Simulation summary

With SCAN, we obtain for orthorhombic SnSi2O6 (space group C222) (33% unlike-species pairs, P2 ordering) (remark: doubtful: it includes the strain energy of another functional's geometry) a total energy minus that of the C222 configuration in which 67% of pairs are unlike of 20.11 meV per atom.